Simulation summary

According to DFT (r2SCAN), Ba₂AlNbO₆ (P-3m1) has an atomic volume of 13.1 Å3/atom.
At the r²SCAN+rVV10 level, CsAlTaSi2N5 (P3) shows a net spin moment of 0.00 μ_B/atom.
According to DFT (r2SCAN), Rh4Pd2Be5 (I4/mmm) has a formation energy from the elements of -0.58 eV per atom.
At the r²SCAN+rVV10 level, CdIn₂Zr₂S₈ (Imm2) shows a B_0 of 56 GPa.
According to DFT (r2SCAN), RhPtAs (P-62m) has a shear modulus G of 37 GPa and a Young's modulus E of 103 GPa.
At the r²SCAN+rVV10 level, IrOsSbTeS₂ (P2₁) (no spin) shows a formation energy from the elements of -0.36 eV per atom.
According to DFT (r2SCAN), Hf₂ZrB₆ (P6/mmm) has a shear modulus G of 246 GPa and a Young's modulus E of 558 GPa.
According to DFT (r2SCAN), Fe₂PdAu (P4mm) has a computed energy band gap of 0.00 eV.